Task: estimate the r2SCAN result for a Ge substitutional on Bi in Zr6RhBi2 (P-62m) (1 in 6).
Answer: length of lattice vector a 7.924 Å, cell parameter along the c axis 3.670 Å, average nearest-neighbor distance at the 9-coordinate dopant site 2.937 Å and volume change per atom -1.724 %

In the lab, Ti (P63/mmc) shows a = 2.951, c = 4.685 Å (hexagonal).
Q: What does r2SCAN give for alpha-Ti (P63/mmc)?
A: The length of lattice vector a is 2.934 Å and the cell parameter along the c axis is 4.643 Å.

Q: What does r2SCAN give for HfTiInN (P-3m1)?
A: The length of lattice vector a is 3.163 Å, the cell parameter along the c axis is 14.39 Å, the D_calc is 9.462 g/cc, the ⟨dNN⟩ is 2.374 Å and the minimum distance between any two atoms is 2.112 Å.

Task: estimate the r2SCAN result for Sb substituting for Pb in Hf5CuPb3 (P63/mcm) (1 in 12).
Answer: length of lattice vector a 8.650 Å, cell parameter along the c axis 5.843 Å, average nearest-neighbor distance at the 13-coordinate dopant site 3.189 Å and volume change per atom -0.450 %

Q: What does r2SCAN give for HCuTlSO5 (P21/m)?
A: The length of lattice vector a is 4.486 Å, the b-axis lattice constant is 5.834 Å and the cell parameter along the c axis is 8.870 Å.

Task: estimate the PBEsol result for substitutional Ag (site 2 of 3) in open-framework silicon (Si24) (1 in 36).
Answer: length of lattice vector a 3.810 Å, b-axis lattice constant 10.77 Å, cell parameter along the c axis 12.66 Å, average nearest-neighbor distance at the 4-coordinate dopant site 2.468 Å and volume change per atom 0.256 %

Q: What does r2SCAN give for an As substitutional on Si (5-fold site) in SrCuSi3 (I4mm) (1 in 27)?
A: The length of lattice vector a is 4.284 Å, the cell parameter along the c axis is 9.828 Å, the average nearest-neighbor distance at the 5-coordinate dopant site is 2.610 Å and the volume change per atom is 0.695 %.

Q: What does r2SCAN give for Al substituting for In (site 2 of 3) in In5GaN6 (P2) (1 in 10)?
A: The length of lattice vector a is 4.859 Å, the b-axis lattice constant is 4.859 Å, the cell parameter along the c axis is 7.710 Å, the average nearest-neighbor distance at the 4-coordinate dopant site is 1.948 Å and the volume change per atom is -3.166 %.

Task: estimate the r2SCAN result for a Li substitutional on Au (7-fold site) in Au3Sn2Sb2 (C2/m) (1 in 12).
Answer: length of lattice vector a 12.91 Å, b-axis lattice constant 4.421 Å, cell parameter along the c axis 7.178 Å, average nearest-neighbor distance at the 7-coordinate dopant site 2.836 Å and volume change per atom -0.572 %

Q: What does r2SCAN give for GaAl5As5Sb (P3m1)?
A: The length of lattice vector a is 4.073 Å and the cell parameter along the c axis is 19.95 Å.

Task: estimate the r2SCAN result for a C substitutional on N (next to 3 Nb and 3 Zr) in ordered Hf0.5Zr0.5NbN2 (P-6m2) (1 in 16).
Answer: length of lattice vector a 3.061 Å, cell parameter along the c axis 11.09 Å, average nearest-neighbor distance at the 6-coordinate dopant site 2.239 Å and volume change per atom 0.370 %

Task: estimate the r2SCAN result for a Ga substitutional on Ge in SrAl2Ge2O8 (P-3) (25% Ga).
Answer: length of lattice vector a 5.334 Å, cell parameter along the c axis 7.774 Å, average nearest-neighbor distance at the 4-coordinate dopant site 1.824 Å and volume change per atom 0.850 %